Calculated properties

Crystal  Symmetry  Functional  Result
Mg3RhSn2  Immm  r2SCAN  field gradient Vzz (Rh) -1.01 ×10²¹ V/m²; field gradient's asymmetry (Rh) 0.61; field gradient Vzz (Sn) -4.37 ×10²¹ V/m²; field gradient's asymmetry (Sn) 0.80
Cs2Ca(SeO3)2  R-3m  r2SCAN  distance to the next valence band 0.02 eV
K3Y3NpSe8  R-3m  HSE06  calculated band gap 2.4 eV
Y3NiZn  Fmmm  r2SCAN  mean Bader charge (Y) 1.27 e; mean Bader charge (Ni) -2.18 e; mean Bader charge (Zn) -1.62 e